compound & system & method & remark & In 1s binding energy shift in the initial-state approximation, relative to the In mean in the pristine film [eV] & ΔE$_{B}$(In 1s, initial state) with respect to the same site in the defect-free cell [eV] \\
\hline
amorphous In-Ga-O with In:Ga = 3:1 & In atom (with a share of the trapped electrons; neighbours O at 2.06, 2.08, 2.20 and 2.24 Å; nearest metal In at 3.01 Å; 1.96 Å from the defect) at an O vacancy (charge 0; the missing O was bonded to 3 In and 1 Ga; nearest metals In at 1.7 Å, In at 2.0 Å, Ga at 2.4 Å, In at 2.7 Å and In at 3.6 Å) & DFT-r2SCAN & not checked against measurements; a learned potential made the glass; with the core hole its sign may differ & 0.08 & 0.35 \\